Simulation summary

Within r²SCAN, gadolinium rhenium carbide (Gd2ReC2) (Pnma) is found to have a formation energy of -0.5 eV/atom.